Simulation summary

We ran DFT-PBEsol on trigonal cesium rhodium silver carbide (Cs4RhAgC4) (space group No. 164) (remark: doubtful) and found that its directionally averaged hole effective mass (harmonic mean) is 1.288 m0.
When a two-dimensional (2D) nanosheet of Pb2SeTe is calculated with rev-vdW-DF2, the directionally averaged hole effective mass (harmonic mean) is 0.138 m0.
We ran DFT-PBEsol on orthorhombic calcium dibromide (under uniaxial strain of +0.5% in the [010] direction) and found that its directionally averaged hole effective mass (harmonic mean) is 0.868 m0, its ΔE vs. the undeformed cell is 0.034 meV/atom and its uniaxial tensile stress (negative in compression) is 0.079 GPa.
When orthorhombic Ge2N2O (space group No. 36) is calculated with DFT-PBE, the directionally averaged hole effective mass (harmonic mean) is 1.512 m0.
When orthorhombic tungsten molybdenum oxide (WMoO6) (space group No. 25) (under uniaxial strain of +1.5% in the [001] direction) is calculated with PBE+rVV10L+U (remark: doubtful), the directionally averaged hole effective mass (harmonic mean) is 1.642 m0.
When monoclinic Li3AgC2O6 (space group No. 12) (under an applied pressure of 12 GPa) is calculated with TPSS (remark: doubtful), the directionally averaged hole effective mass (harmonic mean) is 1.444 m0.
We ran RPBE on trigonal B3AlN2P2 (space group No. 156) and found that its directionally averaged hole effective mass (harmonic mean) is 0.391 m0.
When orthorhombic Ti2N2O (space group No. 36) ((010)-plane biaxial strain: -1.5%) is calculated with DFT-PBEsol (remark: doubtful), the directionally averaged hole effective mass (harmonic mean) is 2.066 m0.
We ran DFT-PBE on LuGaO3 (space group P63/mmc) and found that its directionally averaged hole effective mass (harmonic mean) is 1.178 m0.
We ran DFT (LDA) on rhombohedral hafnium(IV) silicate (space group No. 166) ((0001)-plane biaxial strain: +1.5%) (remark: doubtful) and found that its directionally averaged hole effective mass (harmonic mean) is 1.789 m0.
We ran PBEsol+D3(BJ) on Mg5Se4Te (space group I-4m2) and found that its directionally averaged hole effective mass (harmonic mean) is 0.688 m0.
We ran PBE+D3(BJ) on orthorhombic tellurium(IV) fluoride (space group No. 19) (applied [001]–[010] shear of +3%) and found that its directionally averaged hole effective mass (harmonic mean) is 0.695 m0, its ΔE vs. the undeformed cell is 0.800 meV/atom and its τ is 0.526 GPa.
We ran BLYP on M'-YTaO4 (space group P2/c) (at 5 GPa) and found that its directionally averaged hole effective mass (harmonic mean) is 1.918 m0.
We ran DFT-r2SCAN on rhombohedral yttrium sesquioxide (space group No. 167) (remark: doubtful) and found that its directionally averaged hole effective mass (harmonic mean) is 2.401 m0.
When trigonal lanthanum yttrium lutetium oxide (La2YLuO6) (space group No. 156) is calculated with DFT (LDA), the directionally averaged hole effective mass (harmonic mean) is 3.568 m0.
We ran GFN1-xTB (tight binding) on rhombohedral SnSi7C8 (space group No. 160) ((0001)-plane biaxial strain: +1%) and found that its directionally averaged hole effective mass (harmonic mean) is 5.840 m0.
We ran DFT-PBEsol on rhombohedral lithium silver fluoride (Li3AgF4) (space group No. 166) (remark: doubtful) and found that its directionally averaged hole effective mass (harmonic mean) is 3.008 m0.
We ran DFT-r2SCAN on rhombohedral lithium bismuth titanium oxide (LiBiTi2O6) (space group No. 146) ((0001)-plane biaxial strain: -2%) (remark: doubtful) and found that its directionally averaged hole effective mass (harmonic mean) is 2.010 m0.
When tetragonal strontium lead hydride (SrPbH4) (space group No. 129) is calculated with r2SCAN+D3(BJ), the directionally averaged hole effective mass (harmonic mean) is 0.282 m0.
We ran PW91 on monoclinic gallium aluminum arsenide (Ga2AlAs3) (space group No. 8) (under uniaxial strain of -1% in the [100] direction) and found that its directionally averaged hole effective mass (harmonic mean) is 0.099 m0.
We ran PBE+D3(BJ) on monoclinic Sn3S2Se4 (space group No. 12) (remark: doubtful) and found that its directionally averaged hole effective mass (harmonic mean) is 0.689 m0.
When Cu2MnGeS4 (space group Pmn21) is calculated with DFT-PBE (remark: doubtful: the gap is so narrow that the bands may be inverted), the directionally averaged hole effective mass (harmonic mean) is 0.323 m0.
We ran DFT-PBEsol on InGaZnO4 (space group R3m) (-1% uniaxial strain along [11-20]) (remark: doubtful) and found that its directionally averaged hole effective mass (harmonic mean) is 0.997 m0.
We ran DFT-PBE on rhombohedral sodium metatantalate (space group No. 161) (remark: doubtful) and found that its directionally averaged hole effective mass (harmonic mean) is 4.554 m0.